According to DFT-PBEsol, Cd4Zn2SeS3Te2 [Cm, #8] has an energy of mixing from Cd2ZnS2Te and Cd2ZnSe2Te in the P3m1 structure of 8.683 meV/atom.